We ran r2SCAN+rVV10 on CaYAgSe3 in P21/m (at 300 K) and found that its a-axis lattice thermal conductivity of a single 100 nm grain is 0.96 W/(m K), its κ<sub>L</sub> along b in a single 100 nm grain is 1.5 W/(m K) and its lattice contribution to the thermal conductivity along c within one grain of size 100 nm is 0.77 W/(m K).
When indium(III) selenide in Cc, No. 9 (at 300 K) is calculated with r2SCAN+rVV10, the a-axis lattice thermal conductivity of a single 100 nm grain is 1.6 W/(m K), the κ<sub>L</sub> along b in a single 100 nm grain is 1.1 W/(m K) and the lattice contribution to the thermal conductivity along c within one grain of size 100 nm is 1.7 W/(m K).
When La3 Mn1 S6 in Cmc2<sub>1</sub>, No. 36 (at 300 K) is calculated with r2SCAN+rVV10, the a-axis lattice thermal conductivity of a single 100 nm grain is 1.2 W/(m K), the κ<sub>L</sub> along b in a single 100 nm grain is 1.1 W/(m K) and the lattice contribution to the thermal conductivity along c within one grain of size 100 nm is 1.4 W/(m K).
We ran r2SCAN+U on DyFeO3 in Pnma (at 300 K) and found that its a-axis lattice thermal conductivity of a single 100 nm grain is 3.5 W/(m K), its κ<sub>L</sub> along b in a single 100 nm grain is 3.7 W/(m K) and its lattice contribution to the thermal conductivity along c within one grain of size 100 nm is 3.7 W/(m K).